Q: What does SCAN give for monoclinic Rb2Li2GeO4 in C2/m, No. 12?
A: The electron effective mass is 0.42 m0.

Task: estimate the HSEsol result for tetragonal Ti4NbCo in P4/mmm, No. 123 (+2.25% shear strain between [001] and [100]).
Answer: theoretical E_gap 0.00 eV

Task: estimate the HISS result for rhombohedral KMg2Cd2Sb3 in R-3m, No. 166.
Answer: volume 30.8 Å³/atom

Task: estimate the r2SCAN meta-GGA result for orthorhombic CdPb2S3 in Immm, No. 71 (-0.8% biaxial strain in the (001) plane).
Answer: theoretical E_gap 0.80 eV